Q: What does r2SCAN-D4/SMD//B3LYP-D4 with 12 explicit outer waters give for the aqueous equilibrium [Hg(SO4)(H2O)5] + SO4²⁻ ⇌ [Hg(SO4)2(H2O)4]²⁻ + H2O (ligand, in any protonation state: sulfate) (remark: the same calculation in ωB97M-V/SMD missed its lab check; the method's mean absolute error on like measurements is 2.9 log units)?
A: The log stability constant (log₁₀ K) at 25 °C is -0.3.

Q: What does LC-ωPBE-D3(BJ)/SMD//B3LYP-D4 with no outer waters give for the aqueous equilibrium [VO(H2O)5]²⁺ + C5H7O2⁻ ⇌ [VO(C5H7O2)(H2O)3]⁺ + 2 H2O (ligand, in any protonation state: acetylacetonate) (remark: the same calculation in ωB97M-V/SMD missed its lab check; the method's mean absolute error on like measurements is 10.4 log units)?
A: The log stability constant (log₁₀ K) at 25 °C is 23.5.

Task: estimate the ωB97M-V/SMD//B3LYP-D4 with no outer waters result for the aqueous-phase ligand exchange [Co(H2O)6]²⁺ + C8H4O4²⁻ → [Co(C8H4O4)(H2O)5] + H2O (ligand, in any protonation state: phthalate) (remark: this method missed its lab check; the method's mean absolute error on like measurements is 9.3 log units).
Answer: log stability constant (log₁₀ K) at 25 °C 11.7 and standard molar Gibbs energy of reaction at 25 °C -66.9 kJ mol⁻¹